{"compound": "W3AlO8", "space_group": "P-1", "method": "DFT-HSE06", "density of states N(E) averaged over approximately E_F ± 0.4 eV [states/eV per atom]": 0.206}
{"compound": "Zr2CuZn6", "system": "(0001)-oriented film, ca. 11 Å thick, in the ordered crystal's own setting, outermost Zn sites occupied by Ag", "method": "DFT-HSE06", "density of states N(E) averaged over approximately E_F ± 0.2 eV [states/eV per atom]": 0.427}